Computed values

Crystal & Space group & Functional & Remark & Result & experiment \\
\hline
orthorhombic LaCu$_{2}$Ga$_{5}$ & Immm & r²SCAN & - & unscreened Drude plasma frequency ħω_p 4.73 eV; lowest unscreened intraband plasma energy over electric-field directions 4.09 eV; lowest-energy plasmon 13.73 eV; −ε′/ε″ (633 nm) 0.21; solar absorptance of an opaque sample 33 %; daylight transmittance of a 10 nm film 13 % & - \\
orthorhombic TlEuBr$_{3}$ & Cmcm & r²SCAN+rVV10 & - & a-axis hole effective mass 18 m0; effective mass of holes in the c direction 22 m0 & - \\
tetragonal Mg$_{2}$FeRh$_{5}$B$_{2}$ & P4/mbm & r²SCAN & - & principal EFG component V$_{zz}$ at the Mg site -0.40 ×10²¹ V/m²; EFG asymmetry parameter η at the Mg site 0.01; Mg quadrupolar coupling constant C$_{Q}$ (absolute value) 1.93 MHz; highest Mg NQR frequency 0.579 MHz; principal EFG component V$_{zz}$ at the Fe site -2.44 ×10²¹ V/m²; EFG asymmetry parameter η at the Fe site 0.48 & - \\
tetragonal Sr$_{2}$Pd$_{4}$SnBi$_{3}$ & P-4m2 & r²SCAN+rVV10 & - & average Bader charge of Sr 1.43 e; average Bader charge of Pd -0.71 e; average Bader charge of Sn 0.15 e; average Bader charge of Bi -0.05 e & - \\
cubic EuS & Pm-3m & r²SCAN & - & heat of formation -2.1 eV per atom & EuS (Fm-3m): formation enthalpy -443.5 kJ/mol \\
orthorhombic VPd$_{5}$ & Amm2 & r²SCAN & - & DOS(E$_{F}$) 0.89 per eV per atom & - \\
tetragonal MgFeCrO$_{4}$ & P4$_{1}$22 & HSE & - & largest unsigned sphere-projected magnetic moment among iron sites 4.05 Bohr magnetons; largest unsigned sphere-projected magnetic moment among chromium sites 2.48 Bohr magnetons; largest unsigned sphere-projected magnetic moment among oxygen sites 0.20 Bohr magnetons & - \\
orthorhombic MgSe & Pmmn & r²SCAN+rVV10 & - & elastic constant C$_{44}$ 12.9 GPa; elastic constant C$_{55}$ 14.7 GPa; elastic constant C$_{66}$ 11.6 GPa & - \\
monoclinic CdCrO$_{4}$ & C2/m & r²SCAN + SOC & - & spin splitting of the valence band 0.00 meV; valence-band spin-splitting strength α$_{v}$ 0.00 eV Å; conduction band spin-splitting energy 0.00 meV; conduction-band spin-splitting coefficient α 0.00 eV Å & - \\
CaMg3Ag2 & P6/mmm & r²SCAN & - & minimum Mg–Ag interatomic distance 2.83 Å; minimum Ca–Ag interatomic distance 3.42 Å & - \\
monoclinic Ti$_{3}$NS$_{3}$ & P2$_{1}$/m & r²SCAN & - & unscreened Drude plasma frequency ħω_p 2.29 eV; lowest unscreened intraband plasma energy over electric-field directions 0.78 eV; lowest-energy plasmon 21.52 eV; solar absorptance of an opaque sample 54 %; daylight transmittance of a 10 nm film 35 %; width of the energy range where the principal components of Re ε differ in sign 0.01 eV & - \\
rhombohedral BaAu$_{5}$In & R-3m & r²SCAN & - & width of the energy range where the principal components of Re ε differ in sign 0.00 eV; average imaginary part of the interband relative permittivity (800–2500 nm) 56 & - \\
monoclinic Tl$_{3}$CdFe$_{2}$F$_{9}$ & C2 & HSE & - & calculated band gap 2.5 eV & - \\
monoclinic Tl$_{2}$Tm$_{2}$PaS$_{6}$ & C2/m & HSE & 4f levels left out & calculated minimum direct band gap 2.02 eV & - \\
Pd2Pt & I4/mmm & r²SCAN & - & σ$_{abs}$/V for a small spherical nanoparticle in water at λ = 400–700 nm 13 μm²/μm³; σ$_{abs}$/V for a small spherical nanoparticle in water at λ = 700–1350 nm 2.4 μm²/μm³ & - \\
Y4AuTe2Se & P2/m & r²SCAN+rVV10 & - & density of states at the Fermi energy including spin-orbit interaction 0.53 per eV per atom & - \\